Calculated properties

Sc₄AsS₃ (I4/mmm) by PET-OMAD-S (machine-learned potential) => single-crystal elastic constant C44 35.91 GPa, polycrystalline Poisson's ratio ν (Hill average) 0.264, polycrystalline longitudinal sound velocity 6.622 km s⁻¹, transverse sound velocity vt of the polycrystalline aggregate 3.750 km s⁻¹, Debye temperature derived from elastic moduli 475.8 K
Cs₅CuSb₂ (R-3m) by PET-OMat-S+D3(BJ) (machine-learned potential) => single-crystal elastic constant C44 2.62 GPa, polycrystalline Poisson's ratio ν (Hill average) 0.343, polycrystalline longitudinal sound velocity 2.128 km s⁻¹, transverse sound velocity vt of the polycrystalline aggregate 1.040 km s⁻¹, Debye temperature derived from elastic moduli 99.09 K
LiIn2AsTe2 (I-4m2) by PET-OMAD-S (machine-learned potential) => single-crystal elastic constant C44 17.78 GPa, polycrystalline Poisson's ratio ν (Hill average) 0.302, polycrystalline longitudinal sound velocity 3.267 km s⁻¹, transverse sound velocity vt of the polycrystalline aggregate 1.740 km s⁻¹, Debye temperature derived from elastic moduli 184.7 K
LiAlS2 (P-3m1) by PET-MAD-S 1.6 (machine-learned potential) => single-crystal elastic constant C44 27.00 GPa, polycrystalline Poisson's ratio ν (Hill average) 0.233, polycrystalline longitudinal sound velocity 6.969 km s⁻¹, transverse sound velocity vt of the polycrystalline aggregate 4.113 km s⁻¹, Debye temperature derived from elastic moduli 539.2 K
CdY₂Ag (Fm-3m) by DFT (r2SCAN) => single-crystal elastic constant C44 38.97 GPa, polycrystalline Poisson's ratio ν (Hill average) 0.313, polycrystalline longitudinal sound velocity 3.976 km s⁻¹, transverse sound velocity vt of the polycrystalline aggregate 2.075 km s⁻¹, Debye temperature derived from elastic moduli 236.5 K
WRh₃ (Pm-3m) by DFT (PBEsol) => single-crystal elastic constant C44 208.5 GPa, directionally averaged bare plasma frequency 5.322 eV, product of resistivity and electron mean free path, averaged over directions 8.663 10⁻¹⁶ Ω m², polycrystalline Poisson's ratio ν (Hill average) 0.267, polycrystalline longitudinal sound velocity 6.141 km s⁻¹, transverse sound velocity vt of the polycrystalline aggregate 3.464 km s⁻¹
dilanthanum tritelluride (R-3c) by PET-MAD-S 1.6 (machine-learned potential) => single-crystal elastic constant C44 27.84 GPa, polycrystalline Poisson's ratio ν (Hill average) 0.299, polycrystalline longitudinal sound velocity 3.602 km s⁻¹, transverse sound velocity vt of the polycrystalline aggregate 1.928 km s⁻¹, Debye temperature derived from elastic moduli 185.3 K [expt.: La2Te3 (Th3P4 type, I-43d): Debye temperature 190 K (calorimetric, from lattice specific heat at 70 K)]
Cd6Hg2Se5Te3 (P3m1) by PET-OMat-S+D3(BJ) (machine-learned potential) => single-crystal elastic constant C44 10.90 GPa, polycrystalline Poisson's ratio ν (Hill average) 0.372, polycrystalline longitudinal sound velocity 3.148 km s⁻¹, transverse sound velocity vt of the polycrystalline aggregate 1.422 km s⁻¹, Debye temperature derived from elastic moduli 151.8 K